hexagonal Ta5N6 (space group P63/mcm), Sc_i migration by r²SCAN -> Bader charge of Sc (in the lowest state) 1.80 e, magnetic moment of Sc (in the lowest state) 0 μB, relaxation volume (in the lowest state) 7.4 Å³, shortest Sc-N distance (in the lowest state) 2.18 Å